Simulation summary

rev-vdW-DF2//r²SCAN+rVV10 predicts that tetrakis(dimethylamido)hafnium adsorbed on a full inhibitor layer of pinacolborane (bound by HBpin + H* → BC6H12O2* + H2; 3.3 per nm²), less one molecule per cell, on amorphous HfO2 surface with an OH density of 6.7 nm⁻² (1.19 nm² supercell) (remark: not checked against measurements; one patch of a glass that a learned potential made) has a molecular adsorption energy (negative if bound) of -0.83 eV. transition-state theory on optB88-vdW//r²SCAN+rVV10 predicts that bis(ethylcyclopentadienyl)ruthenium adsorbed on a full inhibitor layer of CF3C2H4SH (bound by CF3C2H4SH → C3H4SF3* + ½ H2; 5.6 per nm²), less one molecule per cell, on clean TiN (100) facet (surface cell area 1.78 nm², p = 10 Pa) (remark: not checked against measurements; with estimated vibrations) has a log10 of the equilibrium fractional coverage by the intact molecule, ignoring reactions (250 °C) of -6.1.